Calculated properties

Calculations on the reaction Mo(CH2CHCH2)Cp(CO)2* → Mo(CH2CHCH)Cp(CO)2* + H* on Mo(110) precovered with 2.9 CH2CHCH2 per nm² (1.75 nm² cell) with harmonic transition-state theory on optB88-vdW//rev-vdW-DF2 (remark: the same calculation in rev-vdW-DF2 missed its lab check on clean surfaces' barriers; the layer rearranges into a higher form than its reference, and a lower one may exist; the search may have missed a lower arrangement of the layer; only an estimate, as no saddle converged; may be too fast, as any rise to the separated fragments isn't counted) yield a log₁₀ of the reaction probability per gas-surface collision at 300 °C, without blocking by the layer of 0.0. Calculations on the reaction N2H4* → 2 NH2* on Ru(0001) precovered with 1.3 PhEt per nm² (1.59 nm² cell, PhEt: ethylbenzene) with harmonic transition-state theory on r²SCAN+rVV10//rev-vdW-DF2 (remark: the same calculation in rev-vdW-DF2 missed its lab check on clean surfaces' barriers; any barrier to entering the layer is left out) yield a log₁₀ of the reaction probability per gas-surface collision at 300 °C, without blocking by the layer of 0.0. Calculations on the bond-breaking step RhCl(PF3)2* → Rh(PF3)2* + Cl* on silicon-precovered rhodium (111), 10.2 Si nm⁻² (1.57 nm² cell) with harmonic transition-state theory on r²SCAN+rVV10//rev-vdW-DF2 (remark: the same calculation in rev-vdW-DF2 missed its lab check on clean surfaces' barriers; no saddle, as the path falls straight to the products; the slab's lower magnetic state isn't used; may be too fast, as any rise to the separated fragments isn't counted) yield a log10 of the reactive sticking coefficient at 300 °C of 0.0.